First-principles data

According to PBE+D3(BJ), a 2D form of ordered GaTe0.5Se0.5 (R3m) (N = 2 layers) has a mean distance to the nearest neighbour of 2.512 Å, a height between the outermost atoms of 12.96 Å and a mean spacing of the layers of 8.072 Å.
According to PW91, C1 Hf1 N5 Nb3 Ti2 (Cm) has a density of states within about 0.4 eV of the Fermi level of 0.406 states/eV per atom.
According to PBE, the Au1 Cu1 Pt1 Ru1(110) surface (Pmm2) (slab thickness = 9.0 Å) has a magnetic moment of 0.09 μB per atom.
At the PBE level, H4 La1 Sc1 (R-3m) shows a lattice constant a of 3.672 Å and a lattice constant c of 18.44 Å.